| Formula | System | Functional | Remark | Net Ir growth per cycle (400 °C) [atoms/nm²] |
|---|---|---|---|---|
| thermal atomic layer deposition of Ir on Ir(111) from IrCl(CO)3 and N2O, with IrCl(CO)3 dosed first | doses: 10 Pa for 2 s then 100 Pa for 10 s, with 5 s purges | a mean-field microkinetic model on r2SCAN+rVV10//rev-vdW-DF2 (worse than guessing on published processes) | this model missed its lab check; the model has no sink for the precursor's carbon, so any that stays limits growth; unlimited, CVD-like growth from an endless supply of gas | 200 |